DFT results

ordered Sc0.125Ga0.875N (space group No. 8); HSE06; calculated Eg (with SOC): 3.38 eV
P6Pa2Pu3Th (space group No. 12); r²SCAN; calculated Eg (with SOC): 0.00 eV
Al4La4O15SrTi (space group No. 51); HSE06; calculated Eg (with SOC): 3.74 eV
Au4Si2Y3 (space group No. 12); r²SCAN; calculated Eg (with SOC): 0.00 eV